A complex of zinc substituting for gallium and a gallium antisite on the arsenic site in zincblende gallium arsenide in F$\bar{4}$3m, #216 (ground-state structure at each charge state q) was studied in HSE, where its lowest diagonal component of the elastic dipole tensor in its principal axes, for charge state -1 and a Fermi level at the valence band edge (positive if it swells the crystal) equals -2.5 eV, its intermediate principal value of the elastic dipole tensor (positive = expansive) for charge state -1, Fermi level at the VBM equals 6.5 eV and its largest eigenvalue of the defect force-dipole tensor at charge -1, with the Fermi level at the valence band edge (positive when the defect expands the lattice) equals 6.5 eV.
Within RPBE on r2SCAN geometries, palladium diffusion via vacancies in tantalum hemicarbide in P$\bar{3}$m1, #164 (Ta-substitutional, in a pair with V_Ta, rich limits at Δμ$_i$ = 0 or zero vacancy formation energy, whichever is reached first, without other compounds) (remark: the same calculation in r2SCAN missed its lab check; diffusion in real samples may be far faster) is found to have a Ta-rich activation energy for diffusion via equilibrium vacancies of 7.50 eV and a C-rich activation energy for diffusion via equilibrium vacancies of 6.51 eV.
V_O defect in amorphous In-Zn oxide, In/Zn = 1/1 (E$_F$ at the CBM, referenced to ½O$_2$) was studied in HISS (remark: a learned potential made the glass; not checked against measurements), where its standard deviation over samples of the formation energy at the most stable site, charge +2 equals 0.31 eV.
Rhenium substituting for aluminum in alpha-aluminum oxide (charge +2, spin 1, about C1 symmetry, nucleus: Al with 6 O at 1.84 to 1.96 Å, 3.33 Å from the atom with the most spin, the higher in axial coupling's size of 2 such) was studied in HSE (remark: the isotropic part lacks core polarization), where its smallest-magnitude principal value of the ²⁷Al hyperfine tensor equals 7.68 MHz, its ²⁷Al principal hyperfine constant A$_{ii}$ (middle in magnitude) equals 7.88 MHz and its principal ²⁷Al hyperfine coupling of largest magnitude equals 11.1 MHz.
Within r2SCAN on HSE06 geometries, rhodium substituting for zirconium in monoclinic zirconium dioxide in P2$_1$/c, #14 (charge 0, spin 1/2, about C1 symmetry, nucleus: O with 1 Rh at 1.96 Å and 2 Zr at 2.07 to 2.10 Å, 1.96 Å from the atom with the most spin) (remark: in a test radical the isotropic part was over 25% off the all-electron value) is found to have an isotropic hyperfine interaction with the oxygen-17 nucleus of 0.75 MHz and an axial component of the ¹⁷O hyperfine tensor, (A∥ − A$_{iso}$)/2 of 2.09 MHz.
Within r2SCAN with semicore states, an O atom (bonded to 2 In and 2 Ga at 1.86 to 2.37 Å) in In-Ga-Zn oxide (amorphous, 3:2:1 metal atomic ratio) (sample 8, generated by quenching, no defect introduced) (remark: such values missed their lab check; a learned potential made the glass; the sign means little, as η is near 1) is found to have a ¹⁷O QCC (C_Q) of -3.09 MHz.
Within HSE06 ΔSCF on r2SCAN+rVV10 geometries, a C atom (bonded to H and 2 C, and to Zn of the surface; one of 2 alike) of adsorbed InCp (with a ligand detached from its metal) on clean amorphous InGaZnO$_4$ (surface concentration Γ = 0.86 nm⁻²) (remark: not checked against measurements; one small patch, and a learned potential made the glass; partly dissociated, with a bond stretched by over 18%) is found to have a core-level C 1s binding-energy shift (relative to C bonded to H, 2 C and In in gaseous InCp) of 0.11 eV.
Within TASK on r2SCAN geometries, heavily doped InSb (F-43m) with 3.12% substitution of Sb by O ([O] = 4.5×10²⁰ cm⁻³) (neutral dopants in a periodic supercell, lattice constants fixed at the undoped r2SCAN+rVV10 values, without SOC) (remark: not checked against measurements; its carriers are neither clearly free nor bound) is found to have a ΔE$_V$ on doping (host-core aligned) of -0.079 eV, a Bloch spectral weight of the VB edge of 88 % and an O character at the top of the valence band of 0.9 %.